Calculated properties

* copper monoxide in P63mc, hexagonal: LDA+U density of states within about 0.2 eV of the Fermi level 1.022 states/eV per atom, mean Fermi velocity 2.536 10⁵ m/s